First-principles data

Calculations on aqueous [ScCl2(H2O)5]⁺ (pentagonal bipyramidal, singlet) with B3LYP-D4/C-PCM with no outer waters yield a maximum harmonic frequency ω_max of 3837 cm-1.
Calculations on Al(SO4)(H2O)5⁺ (aq) (octahedral, singlet, ligand bound by 1 sulfuryl O; ligand, in any protonation state: sulfate) with B3LYP-D4/C-PCM with no outer waters yield a maximum harmonic frequency ω_max of 3806 cm-1.
With B3LYP-D4/C-PCM with no outer waters, we obtain for [Cu(CO3)(H2O)4] in aqueous solution (distorted octahedral, doublet, ligand bound by 2 O; ligand, in any protonation state: carbonate) a maximum harmonic frequency ω_max of 3844 cm-1.
Calculations on [TeF6(OH)]⁻(aq) (PBPY-7, singlet) with B3LYP-D4/C-PCM with no outer waters yield a maximum harmonic frequency ω_max of 3678 cm-1.
Calculations on aqueous [Fe(OH)(H2O)5]²⁺ (octahedral, sextet) with B3LYP-D4/C-PCM with no outer waters yield a maximum harmonic frequency ω_max of 3813 cm-1.
With B3LYP-D4/C-PCM with no outer waters, we obtain for [Si(C2H4NO2)2(OH)3]⁻(aq) (trigonal bipyramidal, singlet, ligand bound by 2 amine N; ligand, in any protonation state: glycinate) a maximum harmonic frequency ω_max of 3835 cm-1.
With B3LYP-D4/C-PCM with no outer waters, we obtain for [TiO(NO3)(OH)(H2O)3] in aqueous solution (distorted octahedral, singlet, ligand bound by 1 O; ligand, in any protonation state: nitrate) a maximum harmonic frequency ω_max of 3840 cm-1.
With B3LYP-D4/C-PCM with no outer waters, we obtain for [MnCl3(OH)]²⁻ dissolved in water (tetrahedral, sextet) a maximum harmonic frequency ω_max of 3812 cm-1.
With B3LYP-D4/C-PCM with no outer waters, we obtain for [Cu(C2H6O7P2)(H2O)3] in aqueous solution (square pyramidal, doublet, ligand bound by 2 phosphoryl O, protonated at alcohol O and phosphoryl O ×2; ligand, in any protonation state: 1-hydroxyethane-1,1-diphosphonate) a maximum harmonic frequency ω_max of 3811 cm-1.
With B3LYP-D4/C-PCM with no outer waters, we obtain for [ReO2F3(HF)] in aqueous solution (geometry: distorted octahedral, multiplicity: 1) a maximum harmonic frequency ω_max of 3808 cm-1.
Calculations on [Hf(C3H2O4)(OH)4]²⁻ dissolved in water (octahedral, singlet, ligand bound by 2 carboxyl O; ligand, in any protonation state: malonate) with B3LYP-D4/C-PCM with no outer waters yield a maximum harmonic frequency ω_max of 3846 cm-1.
Calculations on [Sb(H2SiO4)(OH)2(H2O)]⁻(aq) (seesaw, singlet, ligand bound by 1 O, protonated at O ×2; ligand, in any protonation state: silicate) with B3LYP-D4/C-PCM with no outer waters yield a maximum harmonic frequency ω_max of 3819 cm-1.
Calculations on [SiO2(C2H3O2)(OH)]²⁻ dissolved in water (tetrahedral, singlet, ligand bound by 1 carboxyl O; ligand, in any protonation state: acetate) with B3LYP-D4/C-PCM with no outer waters yield a maximum harmonic frequency ω_max of 3814 cm-1.
Calculations on aqueous [AuCl3(H2O)] (square planar, singlet) with B3LYP-D4/C-PCM with no outer waters yield a maximum harmonic frequency ω_max of 3734 cm-1.
Calculations on [RhCl6]³⁻ dissolved in water (S = 0 state in an octahedral environment) with B3LYP-D4/C-PCM with no outer waters yield a maximum harmonic frequency ω_max of 267 cm-1.
Calculations on aqueous [Ag(CN)(H2O)2] (distorted T-shaped, singlet, ligand bound by 1 C; ligand, in any protonation state: cyanide) with B3LYP-D4/C-PCM with no outer waters yield a maximum harmonic frequency ω_max of 3846 cm-1.